Calculations on the point defect B_O in tetragonal BaTiO3 in P4mm, No. 99 (lattice site of multiplicity 1 and Wyckoff letter b, bonded to 2 Ti, bond lengths averaging 2.05 Å) with DFT-r2SCAN (remark: the perfect host is probably unstable at 0 K; this charge state isn't settled) yield a local moment on the B atom (charge -2, in its PAW sphere) of 0.25 μB.